First-principles data

C interstitial at the 48.9° asymmetric Σ51 (1 -4 0)/(-10 -2 7) grain boundary in bcc Mo, site ranked 1 of 123 from the most stable by a learned potential, 0.81 solute atoms per nm² | PBEsol (remark: not checked against measurements) | ΔE<sub>seg</sub> (reference: solute at its most stable site in bulk Mo, negative = favourable): -2.61 eV